According to rev-vdW-DF2, MgPbO2 [P4mm] has a mass density of 6.250 g/cc, a mean NN distance of 2.104 angstrom, a cell length a of 3.993 angstrom, a lattice constant c of 4.392 angstrom and an avg. NN distance at the Pb site (4 neighbors) of 2.344 angstrom.
At the PBEsol level, Ga₂BAsSb₂ [No. 44] shows a mass density of 5.702 g/cc, a mean NN distance of 2.326 angstrom, a cell length a of 3.958 angstrom, a b of 12.06 angstrom, a lattice constant c of 5.721 angstrom and an avg. NN distance at the B site (4 neighbors) of 2.265 angstrom.
At the PBE+D3(BJ) level, MoSeTe [No. 187] (P-6m2 order with 7% unlike pairs) shows a mass density of 7.669 g/cc, a mean NN distance of 2.611 angstrom, a cell length a of 3.385 angstrom and a lattice constant c of 26.41 angstrom.
At the r²SCAN level, W₄Mo₃N₇ [No. 156] shows a mass density of 13.02 g/cc, a mean NN distance of 2.172 angstrom, a cell length a of 2.863 angstrom and a lattice constant c of 20.14 angstrom.
At the PBE level, CuMnSe2 [P3m1] shows a mass density of 5.070 g/cc, a mean NN distance of 2.425 angstrom, a cell length a of 3.973 angstrom, a lattice constant c of 6.625 angstrom and an avg. NN distance at the Mn site (4 neighbors) of 2.484 angstrom.
According to PBEsol, LiV₂O₅ [No. 59] has a mass density of 3.416 g/cc, a mean NN distance of 1.770 angstrom, a cell length a of 3.556 angstrom, a b of 11.25 angstrom, a lattice constant c of 4.590 angstrom and an avg. NN distance at the Li site (8 neighbors) of 2.423 angstrom.
According to PBEsol, TiSnS4 [Cmmm] has a mass density of 3.884 g/cc, a mean NN distance of 2.424 angstrom, a cell length a of 8.276 angstrom, a b of 8.386 angstrom, a lattice constant c of 3.633 angstrom and an avg. NN distance at the Ti site (6 neighbors) of 2.408 angstrom.
At the PBE level, Hf3SnO8 [Amm2] shows a mass density of 9.417 g/cc, a mean NN distance of 2.059 angstrom, a cell length a of 3.587 angstrom, a b of 7.246 angstrom, a lattice constant c of 10.61 angstrom and an avg. NN distance at the Sn site (4 neighbors) of 2.065 angstrom.
According to r²SCAN, BaCu₂O₂ [No. 141] (-4.5% biaxial strain in the (100) plane) has a mass density of 6.220 g/cc, a mean NN distance of 1.938 angstrom, a largest Ba–ligand distance in the first coordination shell of 3.013 angstrom and an out-of-plane strain normal to (100) of 5.222 %.
According to PBEsol, VFe₂Hf [No. 225] has a mass density of 10.80 g/cc, a mean NN distance of 2.573 angstrom, a cell length a of 5.942 angstrom and an avg. NN distance at the Hf site (8 neighbors) of 2.573 angstrom.
According to PBE, Hf₆TiC₇ [No. 166] has a mass density of 11.67 g/cc, a mean NN distance of 2.298 angstrom, a cell length a of 3.261 angstrom, a lattice constant c of 55.75 angstrom and an avg. NN distance at the Ti site (6 neighbors) of 2.244 angstrom.
According to LDA, ordered AgIn₀.₅Ga₀.₅Te₂ [No. 40] has a mass density of 6.151 g/cc, a mean NN distance of 2.660 angstrom, a cell length a of 8.889 angstrom, a b of 8.837 angstrom and a lattice constant c of 12.52 angstrom.
According to LDA, AuCoSn₂ [No. 44] has a mass density of 11.01 g/cc, a mean NN distance of 2.576 angstrom, a cell length a of 4.022 angstrom, a b of 10.49 angstrom, a lattice constant c of 7.054 angstrom and an avg. NN distance at the Co site (8 neighbors) of 2.605 angstrom.
Measurements on SnOS (phase not stated) find a density of 5.31 g/cm³ (experimental, not X-ray). According to rev-vdW-DF2, SnOS [P3m1] has a mass density of 5.150 g/cc, a mean NN distance of 2.310 angstrom, a cell length a of 3.458 angstrom, a lattice constant c of 5.193 angstrom and an avg. NN distance at the Sn site (6 neighbors) of 2.362 angstrom.
According to PBEsol, MgZn₂O₃ [No. 71] has a mass density of 5.842 g/cc, a mean NN distance of 2.116 angstrom, a cell length a of 3.012 angstrom, a b of 4.253 angstrom, a lattice constant c of 9.010 angstrom and an avg. NN distance at the Mg site (6 neighbors) of 2.112 angstrom.
At the r²SCAN level, W₃VSi₈ [No. 10] shows a mass density of 8.652 g/cc, a mean NN distance of 2.564 angstrom, a cell length a of 4.503 angstrom, a b of 4.511 angstrom, a lattice constant c of 7.815 angstrom and a conventional-cell β of 90.15 deg.